Simulation summary

LAK on r2SCAN geometries run on amorphous InGaZnO4 of low density (5.53 g/cm³), O atom (bonded to 1 In, 1 Ga and 2 Zn; 3.42 Å from the defect) at an O vacancy (charge +2; the missing O was bonded to 2 Ga and 1 Zn; nearest metals Ga at 1.8 Å, Zn at 2.0 Å, Ga at 2.1 Å, Ga at 3.3 Å and Ga at 3.7 Å) (remark: such values missed their lab check; a learned potential made the glass; the sign means little, as η is near 1) finished: ¹⁷O NMR quadrupolar coupling parameter C_Q = -2.67 MHz